Calculated properties

Q: What does r²SCAN+rVV10 give for ordered TaMo4Ge1.5Si1.5 (C2)?
A: The D(E) averaged from about 0.4 eV below to about 0.4 eV above E_F is 0.614 states/eV per atom.